Computed values

We ran DFT-r2SCAN on an extra Ta atom in amorphous W36Si14N50 (relaxed from the largest voids, mean over sites) (remark: a learned potential made the glass) and found that its atoms-in-molecules (AIM) charge on Ta in its relaxed site is 2.15 e, its Ta Bader volume at the local minimum is 12.2 Å3, its m_Ta at the local minimum is 0 Bohr magnetons and its minimum interatomic distance to Ta at its resting site is 2.00 Å.
We ran DFT-r2SCAN on K migration by the interstitial mechanism in theta-Al2O3 in C2/m (path: the lowest for long-range travel along one line, charge +1) (remark: not checked against measurements) and found that its lowest principal value of the elastic dipole difference, saddle point minus orientation-averaged ground state (positive = expansive) is -23.2 eV, its middle eigenvalue of ΔP = P_saddle − ⟨P_ground state⟩, with ⟨ ⟩ the average over orientations (positive for lattice expansion) is 8.3 eV and its ΔP_max, largest principal elastic dipole of the transition state after subtracting the orientation-averaged ground-state dipole (positive for dilatation of the crystal) is 17.1 eV.
When a C atom (in C3H7Cl3MoO; bonded to 3 H and C; one of 2 alike) of the adsorbed product of the step O-MoCl4* + iPrOH → O-MoCl3(OiPr)* + HCl (earlier: MoCl5 binds at O-H and loses Cl as HCl) on hydroxylated α-cristobalite SiO2(101) (single silanols, 4.9 OH/nm²) (0.61 nm⁻² coverage) is calculated with HSE06 ΔSCF on r2SCAN+rVV10 geometries (remark: not checked against measurements; the product may have lower forms), the core-level C 1s binding-energy shift relative to C bonded to 3 H and C in gaseous iPrOH, a mean over 2 such atoms is -0.20 eV.
We ran harmonic transition-state theory on optB88-vdW//rev-vdW-DF2 on cyclo[CCHCHCHCH]* -> CHCHCHCHC* on Al/Ru-terminated RuAl(110) (remark: the same calculation in rev-vdW-DF2 missed its lab check on barriers) and found that its 200 °C forward rate constant, log10(k/s⁻¹) is 7.7, its 300 °C forward rate constant, log10(k/s⁻¹) is 8.7, its 400 °C forward rate constant, log10(k/s⁻¹) is 9.3 and its log10 k_b(300 °C) in s⁻¹, backward reaction is 3.9.
We ran RPBE ΔSCF on r2SCAN+rVV10 geometries on a C atom (in C6H18N3Ti; bonded to 3 H and N; 5.1 Å above the adsorbate-free surface's top heavy atom; one of 5 alike) of reacted TiCp(NMe2)3 (split into C6H18N3Ti (on Si and Ti) and C5H5 (on Ti)) on clean C54 TiSi2(001) surface (0.64 nm⁻² coverage) (remark: its lab check passed, but had no case like this; the thin slab distorts; the surface is metastable, as it has a lower form; other products may be lower; the hole is probably overscreened in this small cell; a charge-transfer final state, so the main line may lie higher) and found that its C 1s BE (vs. E_F, one-point calibration to experiment) is 285.97 eV.
When an O atom (bonded to 4 Zn at 1.96 to 2.06 Å) (the lower in coupling of 2 such) in amorphous Ga-Zn oxide (Ga:Zn = 1:5) (defect-free, quenched sample 5) is calculated with DFT-r2SCAN (remark: such values missed their lab check; a learned potential made the glass), the electric quadrupole coupling constant C_Q of the O-17 nucleus is 2.15 MHz and the EFG asymmetry parameter η is 0.57.
We ran DFT-HSE06 on the (Ca(Hf) + Va(O)) complex in monoclinic hafnium(IV) oxide (charge +1, spin 1/2, on the O site with 3 Hf at a mean 2.08 Å, about C1 symmetry, nucleus: O with 4 Hf at 2.14 to 2.24 Å, 2.71 Å from the atom with the most spin) (remark: this charge is never the stable one) and found that its isotropic part of the ¹⁷O hyperfine tensor is -4.39 MHz, its A_dip(¹⁷O) (A∥ = A_iso + 2A_dip) is -3.96 MHz, its quadrupolar coupling constant χ of oxygen-17 is -0.82 MHz, its EFG asymmetry parameter η is 0.73, its atomic spin population (Voronoi partitioning) is 0.020 electrons and its integrated s spin density inside the atomic PAW sphere is 0.001 electrons.
We ran DFT-r2SCAN on a Ga atom (bonded to 4 O at 1.84 to 1.92 Å) (the lower in coupling of 2 such) in amorphous multicomponent oxide with In, Ga and Zn cations in a mole ratio of 2:3:1 (pristine, quenched model 6) (remark: such values missed their lab check; a learned potential made the glass) and found that its nuclear quadrupole coupling constant C_Q of ⁷¹Ga is 20.0 MHz and its EFG asymmetry parameter η is 0.41.
When the first transition state in the aqueous cleavage of the Si-N bond of Si(NH2)(OH)2-N(SiH3)2 (a cluster model of silicon nitride) by HF2⁻ with NH4⁺ (3 further explicit waters, etchant at 1 mol/L, its parts already together, associative path; at this point: Si-F forms) is calculated with B3LYP-D4/C-PCM, the Si–N(leaving group) distance is 1.712 Å, the imaginary frequency magnitude is 136 cm⁻¹, the d(Si–F) of the forming bond is 2.277 Å and the angle of the bond being formed to the leaving-group bond is 81 degrees.
We ran r2SCAN+rVV10 on the ligand transfer F* + SiHCl3 → Cl* + SiHFCl2, which hands Cl to a top Zn atom (originally bonded to 4 F and 1 O) on fluorinated (10-10) facet of wurtzite-phase ZnO carrying 11.9 F per square nanometre (cell area 1.34 nm²) (remark: not checked against measurements; the by-product is still bonded; the surface is metastable, as it has a lower form) and found that its energy change from the separated reactants to the products as adsorbed, desorption not included is -0.37 eV.
When the reactant complex of the gas-phase protolysis Pt(MeCp)(CH3)2F + HF → Pt(MeCp)(CH3)F2 + CH4 (singlet) is calculated with PW6B95-D3(BJ)//ωB97X-D3(BJ) (remark: not checked against measurements), the H − H(separated reactants) at 298 K is -65.2 kJ mol⁻¹.
We ran DD-RSH-CAM on the point defect Sn(Bi) in rhombohedral dibismuth triselenide and found that its d_min(Sn–Se), q = +1 is 2.68 Å and its tin displacement from the lattice site in the +1 charge state is 0.17 Å.
We ran rev-vdW-DF2 on the reaction Pt(acac)* + O* → Pt(CH3C(O)CHC(CH2)O)* + OH* on Pt(111) (acac: acetylacetonate) (remark: this method puts whole depositions too far uphill) and found that its reaction energy at infinite separation of the adsorbed species is -0.21 eV.
We ran all-electron r2SCAN ΔSCF on r2SCAN+rVV10 geometries on a C atom (bonded to 2 H and C; one of 2 alike) of gaseous 1,3-butadiene (isolated, in vacuum) and found that its C 1s BE shift from C with 4 bonded H neighbors in CH4 vapor is -0.76 eV.
We ran DFT-HSE06 on C on N's site next to Si on N's site in β-Si3N4 in P63/m (charge -1, spin 1/2, on the N site with 3 Si at a mean 1.73 Å and the N site with 3 Si at a mean 1.73 Å, about C1 symmetry, nucleus: Si with 3 N at 1.73 to 1.76 Å and 1 Si at 2.11 Å, with the most spin) (remark: this charge is never the stable one; the isotropic part lacks core polarization) and found that its isotropic hyperfine interaction with the ²⁹Si nucleus is -102 MHz and its anisotropic ²⁹Si hyperfine constant b (A∥ = a + 2b) is -12.4 MHz.
When the gas-phase ion-pair formation e⁻ + Te(NMe2) → Te⁻ + NMe2⁺ (rearranged) + e⁻ is calculated with r2SCAN-D4//ωB97X-D3(BJ) (remark: not checked against measurements), the 0 K thermochemical limit for the reaction is 5.85 eV.